Simulation summary

Formula & Space group & Theory & Calculated bandgap energy [eV] \\
\hline
TiAlCa2O6 & C2/m & r2SCAN & 0.00 \\
NaEuP2O7 & P21/c & HSE06 & 2.94 \\
Ca$_2$BiMnO$_6$ & Cmc2$_1$ & HSE06 & 3.00 \\
Tc2CdSrO8 & I-4 & HSE06 & 1.38 \\
ScMg$_3$Cu$_8$ & R3m & r2SCAN & 0.00 \\
CoAl$_2$ & Fd$\bar{3}$m & r2SCAN & 0.00 \\
Ni$_3$Mo$_2$O$_8$(TeO$_3$) & C2/m & HSE06 & 3.85 \\
CaLaCuSn & F-43m & HSE06 & 0.00 \\